Calculated properties

| Formula | Case | Theory | Remark | a_iso(²⁷Al) [MHz] | Axial part b of the aluminum-27 hyperfine interaction (A∥ = A_iso + 2b) [MHz] |
|---|---|---|---|---|---|
| AlN | Na on the Al site (Na_Al), charge +2, spin 1, about C3v symmetry, nucleus: Al with 4 N at 1.87 to 1.91 Å, 3.25 Å from the atom with the most spin, mean of 3 alike | r2SCAN on HSE06 geometries | the ground state is unsure; may be spin-contaminated; the isotropic part lacks core polarization | 13.3 | 0.48 |
| α-Al2O3 | Mn on the Al site (Mn_Al), charge -1, spin 5/2, about C3 symmetry, nucleus: Al with 6 O at 1.81 to 1.98 Å, 3.63 Å from the atom with the most spin, mean of 3 alike | HSE06 | the isotropic part lacks core polarization | 1.12 | 0.43 |